Calculated properties

* tetragonal Rb₃TcO₄ [I4̄2m, no. 121], under uniaxial strain of -2% in the [100] direction: mBJ effective mass of electrons 3.16 m_e
* C4Si [R3m], +2.4% uniaxial strain along [0001]: PBEsol effective mass of electrons 0.42 m_e
* monoclinic Gd₂Mn₂O₇ [C2/m, no. 12]: PBEsol mean distance d_avg of the 4 nearest atoms from the Mn site 1.765 Å
* orthorhombic SrPb₂Se₃ [Immm, no. 71]: HSE06 computed minimum vertical band gap 1.952 eV
* tetragonal Cu₅Ni [P4/mmm, no. 123]: PBEsol volume 11.2 Å³ per atom
* hexagonal Sc₆CuTeSe [P6̄2c, no. 190]: r2SCAN electronic density of states near the Fermi level (within about 0.4 eV) 1.000 states/eV per atom, total energy with respect to the P6̄-ordered phase 5.184 meV atom⁻¹
* trigonal NbW₃Se₅Te₃ [P3m1, no. 156], under uniaxial strain of -1.5% in the [0001] direction: r²SCAN+rVV10 electronic density of states near the Fermi level (within about 0.4 eV) 0.237 states/eV per atom, strain energy per atom 0.851 meV atom⁻¹, uniaxial stress (tension positive) -0.836 GPa
* bcc Ag: HSE06 electronic density of states near the Fermi level (within about 0.2 eV) 0.243 states/eV per atom, mean Fermi velocity ⟨vF⟩ 16.28 10⁵ m/s